Simulation summary

With r²SCAN, we obtain for Mn in Im-3m, no. 229 (remark: not the ground state) a density of states within about 0.2 eV of the Fermi level of 1.875 states/eV per atom, a mean Fermi velocity of 2.402 10⁵ m/s, a spin polarisation near the Fermi level of 78.60 % and a largest spin moment on one atom of 1.175 μB. Experimentally, Mn (γ) has an ordered moment of 2.4 μB (for Mn, antiferromagnetic).

Calculations on Cu3PS4 in Pm (+0.8% biaxial strain in the (001) plane) with rVV10 yield a density of states within about 0.2 eV of the Fermi level of 0.412 states/eV per atom.

Calculations on Au3Ag2Sn in C2/m, no. 12 (on the lattice of Au3In2Sn) with GGA-PBE (remark: doubtful: it relaxed to a cell whose proportions differ from the given one's by over 8%) yield a density of states within about 0.2 eV of the Fermi level of 0.313 states/eV per atom.

With rev-vdW-DF2, we obtain for W2Ta3 in Fmmm, no. 69 (-3% uniaxial strain along [100]) a density of states within about 0.2 eV of the Fermi level of 0.832 states/eV per atom.

With GGA-PBE, we obtain for Sn3Sb2 in Pn-3m, no. 224 (on the lattice of Zn3Sb2) (remark: doubtful: the k-mesh, or the interpolation on it, may be too coarse) a density of states within about 0.2 eV of the Fermi level of 0.507 states/eV per atom.

Calculations on Ni3Cu3Sn2 in Pmm2, no. 25 (+1% uniaxial strain along [001], other dimensions held) with GGA-PBE yield a density of states within about 0.2 eV of the Fermi level of 0.532 states/eV per atom.

Calculations on CuO in P42/mmc, no. 131 (+2% uniaxial strain along [100]) with AM05 yield a density of states within about 0.2 eV of the Fermi level of 0.550 states/eV per atom and a mean Fermi velocity of 2.999 10⁵ m/s.

With GGA-PBEsol, we obtain for ZrTi3Si4 in Pm, no. 6 a density of states within about 0.2 eV of the Fermi level of 0.311 states/eV per atom.

With LDA+SOC, we obtain for YPt2InP in P4/nmm, no. 129 (at 10 GPa) a density of states within about 0.2 eV of the Fermi level of 0.530 states/eV per atom.

With DFT-LDA, we obtain for AgFeH4 in Cmmm, no. 65 a density of states within about 0.2 eV of the Fermi level of 0.510 states/eV per atom, a spin polarisation near the Fermi level of -72.11 % and a largest spin moment on one atom of 1.545 μB.

Calculations on α-MnS in Fm-3m (+2.4% biaxial strain in the (001) plane) with rev-vdW-DF2 (remark: not the ground state) yield a density of states within about 0.2 eV of the Fermi level of 0.584 states/eV per atom, a mean Fermi velocity of 5.258 10⁵ m/s, a spin polarisation near the Fermi level of -12.84 %, a largest spin moment on one atom of 4.003 μB, an energy relative to the unstrained cell of 8.867 meV/atom and a mean in-plane stress, positive in tension of 3.452 GPa. Experimentally, unstrained MnS (α, Fm-3m) has an ordered moment of 5 μB (for Mn, 4.2 K).

Calculations on WPbS2Se2 in P3m1 with PW91 yield a density of states within about 0.2 eV of the Fermi level of 0.596 states/eV per atom.

With GGA-PBE, we obtain for PbZnSSe in P4/mmm, no. 123 a density of states within about 0.2 eV of the Fermi level of 0.216 states/eV per atom and a mean Fermi velocity of 6.955 10⁵ m/s.

Calculations on CuCdGaO3 in P3m1, no. 156 with SCAN (remark: doubtful: the average over energy may be far from the value at the Fermi level itself, and can even change the other way) yield a density of states within about 0.2 eV of the Fermi level of 0.606 states/eV per atom.

Calculations on MnRh2Ti in Fm-3m with LAK yield a density of states within about 0.2 eV of the Fermi level of 0.251 states/eV per atom, a mean Fermi velocity of 4.108 10⁵ m/s, a spin polarisation near the Fermi level of 33.73 % and a largest spin moment on one atom of 3.978 μB.

With GGA-PBEsol, we obtain for Ni3Hg2Ga in P4/mmm, no. 123 a density of states within about 0.2 eV of the Fermi level of 0.572 states/eV per atom.